{"compound": "PdCo2", "space_group": "P-3m1, trigonal", "method": "PBE", "formation energy [eV per atom]": 0.1}
{"compound": "BaPtGe", "space_group": "P-6m2", "method": "MACE-MPA-0 (machine-learned potential)", "formation energy [eV per atom]": -0.8}
{"compound": "CuAu-I-type platinum manganese", "method": "PBE", "remark": "doubtful: it includes the strain energy of another functional's geometry", "formation energy [eV per atom]": -0.5}
{"compound": "Sn2LaKO6", "space_group": "P4/mmm, tetragonal", "system": "started as P4/mmm", "method": "r²SCAN", "formation energy [eV per atom]": -2.4}